Q: What does r2SCAN give for the (10-10) surface of Zr3Ti3Ge2Si (P-62m) (12.1 Å film)?
A: The mean nearest-neighbour (NN) spacing is 2.656 Å, the height difference between the highest and lowest nuclei in the film is 10.62 Å and the min. internuclear distance is 2.515 Å.

Task: estimate the r2SCAN+SOC result for an iridium dopant on a platinum site in CaYPt2 (#225) (1 of 16 replaced).
Answer: density of electronic states g(E) within roughly 0.4 eV on either side of the Fermi level 0.412 states/eV per atom

Task: estimate the PBEsol result for the FrRuF6(11-20) surface (#166) (t_film = 8.1 Å).
Answer: surface energy σ 0.07 J m-2

Task: estimate the SevenNet-l3i5 (machine-learned potential) result for the Pd6SnTe2(10-10) surface (#189) (t_film = 19.3 Å).
Answer: surface energy σ 0.61 J m-2

Q: What does PBEsol give for a neutral manganese antisite on the titanium site (next to 12 Mn and 4 Ti) in TiMn3 (#156) (36-atom host supercell, Mn-rich regime)?
A: The defect formation enthalpy ΔHf is 0.27 eV.

Q: What does PBEsol give for a neutral gallium antisite on the boron site (site 1 of 5) in Ga2B5P6Sb (#160) (42-atom supercell)?
A: The density of electronic states g(E) within roughly 0.4 eV on either side of the Fermi level is 0.066 states/eV per atom.

Q: What does LDA give for an antimony dopant on a tantalum site (site 1 of 2) in ordered TaW0.5Mo0.5S4 (#156) (1 of 6 replaced)?
A: The density of electronic states g(E) within roughly 0.4 eV on either side of the Fermi level is 0.295 states/eV per atom.

Q: What does MACE-MPA-0 (machine-learned potential) give for Cu4Rh2Ti5Al (#107)?
A: The enthalpy of formation is -0.36 eV per atom.

Q: What does PBEsol give for a neutral ruthenium antisite on the aluminum site (site 1 of 6) in WRuCu2Al6 (#38) (30-atom supercell)?
A: The density of electronic states g(E) within roughly 0.4 eV on either side of the Fermi level is 0.455 states/eV per atom.

Task: estimate the AM05 result for BaSrMn2F12 (R-3m).
Answer: highest spin moment of any atom 2.610 μB

Task: estimate the MACE-MPA-0 (machine-learned potential) result for a scandium dopant on a platinum site in pyrite-type platinum dinitride (1 of 8 replaced).
Answer: energy of substitution -3.64 eV

Task: estimate the rev-vdW-DF2 result for a sheet of TiBi (P4/nmm) (3 layers).
Answer: work function Φ 4.51 eV